{"compound": "rock-salt ZnO co-doped with 4.17 at.% Na and 4.17 at.% Al (cation basis)", "system": "fully relaxed Zn44Na2Al2O48 supercell, one special quasi-random structure", "method": "HSE06 on r2SCAN+rVV10 geometries", "remark": "the same calculation in r2SCAN+rVV10 missed its lab check", "ΔE vs. wurtzite (B4) [meV per formula unit]": 230.1}
{"compound": "gallium and gadolinium co-doped zinc blende AlN, 8.33 at.% Ga and 8.33 at.% Gd on the cation sublattice", "system": "fully relaxed Al40Ga4Gd4N48 supercell, one special quasi-random structure", "method": "r2SCAN", "remark": "not checked against measurements", "ΔE vs. wurtzite (B4) [meV per formula unit]": 49.2}
{"compound": "rock salt AlN with Be on 4.17% of the cation sites and Zr on 4.17% of the cation sites", "system": "stress-free, one quasi-random Al44Be2Zr2N48 cell", "method": "HSE06 on r2SCAN+rVV10 geometries", "remark": "the same calculation in r2SCAN+rVV10 missed its lab check", "ΔE vs. wurtzite (B4) [meV per formula unit]": 293.3}
{"compound": "rock salt Al0.67Sc0.33N with Ca on 8.33% of the cation sites and Si on 8.33% of the cation sites", "system": "stress-free, one quasi-random Al24Sc16Si4Ca4N48 cell", "method": "LDA", "remark": "the same calculation in r2SCAN+rVV10 missed its lab check", "ΔE vs. wurtzite (B4) [meV per formula unit]": 75.4}
{"compound": "Mg/Ti co-substituted Al0.75Sc0.25N in the layered hexagonal phase, kept flat, with cation-site fractions of 8.33% and 8.33%, respectively", "system": "fully relaxed Al28Sc12Ti4Mg4N48 supercell, one special quasi-random structure", "method": "r2SCAN+rVV10", "remark": "not checked against measurements", "ΔE vs. wurtzite (B4) [meV per formula unit]": 44.3}
{"compound": "layered hexagonal (held flat) AlN with C on 2.08% of the anion sites and O on 2.08% of the anion sites", "system": "fully relaxed Al48CN46O supercell", "method": "r2SCAN", "remark": "not checked against measurements", "ΔE vs. wurtzite (B4) [meV per formula unit]": 219.0}
{"compound": "Li/Ga co-substituted ZnO in the layered hexagonal phase, kept flat, with cation-site fractions of 16.7% and 16.7%, respectively", "system": "fully relaxed Zn32Li8Ga8O48 supercell, one special quasi-random structure", "method": "HSE06 on r2SCAN+rVV10 geometries", "remark": "not checked against measurements", "ΔE vs. wurtzite (B4) [meV per formula unit]": 92.3}
{"compound": "hexagonal AlN (layered, basal planes fixed flat) with site occupancies of 8.33% Si (cation) and 8.33% C (anion)", "system": "fully relaxed Al44Si4C4N44 supercell, one special quasi-random structure", "method": "r2SCAN", "remark": "not checked against measurements", "ΔE vs. wurtzite (B4) [meV per formula unit]": 281.9}
{"compound": "lithium and gallium co-doped zinc blende ZnO, 25 at.% Li and 25 at.% Ga on the cation sublattice", "system": "fully relaxed Zn24Li12Ga12O48 supercell, one special quasi-random structure", "method": "LDA", "remark": "not checked against measurements", "ΔE vs. wurtzite (B4) [meV per formula unit]": 12.1}
{"compound": "rock-salt GaN co-doped with 25 at.% Zn and 25 at.% Ge (cation basis)", "system": "fully relaxed Ga24Zn12Ge12N48 supercell, one special quasi-random structure", "method": "r2SCAN", "remark": "the same calculation in r2SCAN+rVV10 missed its lab check", "ΔE vs. wurtzite (B4) [meV per formula unit]": 818.6}
{"compound": "zinc blende ZnO with S on 4.17% of the anion sites", "system": "stress-free, Zn48O46S2 cell", "method": "r2SCAN", "remark": "not checked against measurements", "ΔE vs. wurtzite (B4) [meV per formula unit]": 16.7}
{"compound": "lithium and tantalum co-doped zinc blende AlN, 16.7 at.% Li and 16.7 at.% Ta on the cation sublattice", "system": "fully relaxed Al32Li8Ta8N48 supercell, one special quasi-random structure", "method": "PBEsol", "remark": "not checked against measurements", "ΔE vs. wurtzite (B4) [meV per formula unit]": 47.1}
{"compound": "zb AlN with 8.33% anion substitution by As", "system": "fully relaxed Al48N44As4 supercell", "method": "r2SCAN", "remark": "not checked against measurements", "ΔE vs. wurtzite (B4) [meV per formula unit]": 44.8}
{"compound": "rock salt AlN with Zn on 12.5% of the cation sites and Sn on 12.5% of the cation sites", "system": "stress-free, one quasi-random Al36Zn6Sn6N48 cell", "method": "PBEsol", "remark": "the same calculation in r2SCAN+rVV10 missed its lab check", "ΔE vs. wurtzite (B4) [meV per formula unit]": 328.1}
{"compound": "rock-salt Al0.75Sc0.25N co-doped with 2.08 at.% Zn and 2.08 at.% Hf (cation basis)", "system": "fully relaxed Al34Sc12HfZnN48 supercell, one special quasi-random structure", "method": "r2SCAN+rVV10", "remark": "this method missed its lab check", "ΔE vs. wurtzite (B4) [meV per formula unit]": 161.0}